Calculated properties

trigonal HgSnS in P3m1 by r²SCAN + SOC (remark: The undoped crystal's own electrons and holes change the coefficient by 10 μV/K or more up to 10¹⁹ per cm³ at 600 K and up to 10¹⁹ at 900 K, and the second set's often at heavier doping and lower temperature too. Those values, of which some even have their sign reversed, hang on the gap, and on giving electrons and holes the same relaxation time. r2SCAN usually makes a gap too narrow. HSE06 gives these bands a gap of 0.62 eV) -> intrinsic Seebeck coefficient along the a axis at 300 K -762 μV K⁻¹, intrinsic Seebeck coefficient along the a axis at 600 K -437 μV K⁻¹, intrinsic Seebeck coefficient along the a axis at 900 K -329 μV K⁻¹, undoped thermopower at 300 K with ∇T along c 366 μV K⁻¹, undoped thermopower at 600 K with ∇T along c 198 μV K⁻¹, undoped thermopower at 900 K with ∇T along c 138 μV K⁻¹
triclinic Y6NiBr10 in P-1 by HSE06 + SOC -> S_undoped(600 K) -353 μV K⁻¹, S_undoped(900 K) -319 μV K⁻¹
tetragonal SrInAlTe4 in P4/nbm by r²SCAN + SOC (remark: The undoped crystal's own electrons and holes change the coefficient by 10 μV/K or more up to 10¹⁸ per cm³ at 900 K, and the second set's often at heavier doping and lower temperature too. Those values hang on the gap, and on giving electrons and holes the same relaxation time. r2SCAN usually makes a gap too narrow. HSE06 gives these bands a gap of 1.27 eV) -> intrinsic Seebeck coefficient along the a axis at 600 K -404 μV K⁻¹, intrinsic Seebeck coefficient along the a axis at 900 K -316 μV K⁻¹, undoped thermopower at 600 K with ∇T along c -601 μV K⁻¹, undoped thermopower at 900 K with ∇T along c -435 μV K⁻¹
Ba4SrAu2O8 in I4/mmm by r²SCAN + SOC -> S_undoped(900 K) -589 μV K⁻¹
monoclinic Hf2TiNi2Pd2As4 in Pm by HSE06 + SOC -> undoped Seebeck coefficient along the third-best conducting direction at 300 K -2 μV K⁻¹, undoped Seebeck coefficient along the third-best conducting direction at 600 K -3 μV K⁻¹, undoped Seebeck coefficient along the third-best conducting direction at 900 K -18 μV K⁻¹
chalcopyrite ZnSiAs2 in I-42d by r²SCAN + SOC -> S_undoped(900 K) -130 μV K⁻¹
2H-WS2 in P63/mmc by HSE06 + SOC -> S_undoped(900 K) -92 μV K⁻¹
tetragonal ordered Ga0.5Al0.5P in P-4m2 by r²SCAN + SOC -> S_undoped(900 K) -94 μV K⁻¹
lautite (CuAsS) by r²SCAN + SOC (remark: The undoped crystal's own electrons and holes change the coefficient by 10 μV/K or more up to 10¹⁹ per cm³ at 300 K, up to 10²⁰ at 600 K and up to 10²⁰ at 900 K, and the second set's often at heavier doping and lower temperature too. Those values, of which some even have their sign reversed, hang on the overlap, and on giving electrons and holes the same relaxation time. r2SCAN can close a real gap. HSE06 gives these bands a gap of 0.57 eV) -> undoped thermopower at 300 K with ∇T along c 15 μV K⁻¹, undoped thermopower at 600 K with ∇T along c 60 μV K⁻¹, undoped thermopower at 900 K with ∇T along c 94 μV K⁻¹
monoclinic ordered Hf0.5Ti0.5Se2 in P2/m by HSE06 + SOC -> intrinsic thermopower along the most conductive direction at 300 K 290 μV K⁻¹, intrinsic thermopower along the most conductive direction at 600 K 77 μV K⁻¹, intrinsic thermopower along the most conductive direction at 900 K 28 μV K⁻¹, zero-doping Seebeck coefficient at 300 K in the second most conductive principal direction 222 μV K⁻¹, zero-doping Seebeck coefficient at 600 K in the second most conductive principal direction 142 μV K⁻¹, zero-doping Seebeck coefficient at 900 K in the second most conductive principal direction 85 μV K⁻¹
monoclinic MgSc2HfN4 in P2/m by HSE06 + SOC -> intrinsic thermopower along the most conductive direction at 600 K -444 μV K⁻¹, intrinsic thermopower along the most conductive direction at 900 K -327 μV K⁻¹, zero-doping Seebeck coefficient at 600 K in the second most conductive principal direction -455 μV K⁻¹, zero-doping Seebeck coefficient at 900 K in the second most conductive principal direction -331 μV K⁻¹, undoped Seebeck coefficient along the third-best conducting direction at 600 K 608 μV K⁻¹, undoped Seebeck coefficient along the third-best conducting direction at 900 K 477 μV K⁻¹
PbS3 in P21/m by HSE06 + SOC -> undoped Seebeck coefficient along the third-best conducting direction at 300 K -416 μV K⁻¹, undoped Seebeck coefficient along the third-best conducting direction at 600 K -70 μV K⁻¹, undoped Seebeck coefficient along the third-best conducting direction at 900 K 78 μV K⁻¹